At the r²SCAN+D3(BJ) level, Bi4Sb2S9 [Cm] shows a m_h* (harmonic average over directions) of 0.789 mₑ. At the LAK level, Cs5AuO2Te [P4/mmm] (remark: doubtful) shows a m_h* (harmonic average over directions) of 1.971 mₑ. At the vdW-DF-cx level, MgZn3Te4 [P-4m2] shows a m_h* (harmonic average over directions) of 0.255 mₑ, an arithmetic mean of the Voigt and Reuss shear moduli of 16.49 GPa, a Hill-averaged Young's modulus of 44.10 GPa, an elastic stiffness coefficient c11 of 78.32 GPa and an elastic stiffness coefficient c12 of 22.92 GPa. According to DFT (PBEsol), ScAsO3 [R3m] has a m_h* (harmonic average over directions) of 1.807 mₑ, an arithmetic mean of the Voigt and Reuss shear moduli of 30.77 GPa, a Hill-averaged Young's modulus of 82.88 GPa, an elastic stiffness coefficient c11 of 180.8 GPa and an elastic stiffness coefficient c12 of 105.5 GPa.